Simulation summary

crystal; space group; case; theory; remark; smallest eigenvalue of the on-site force-constant matrix of Ir [eV/Å²]; Ir self-force constant in the principal direction of intermediate stiffness [eV/Å²]; on-site IFC of Ir (stiffest axis) [eV/Å²]
wurtzite GaN; P63mc; Ir on Ga's site, charge +2; HSE06 hybrid DFT; from a small supercell, whose images affect the defect strongly; 20.9; 25.4; 25.4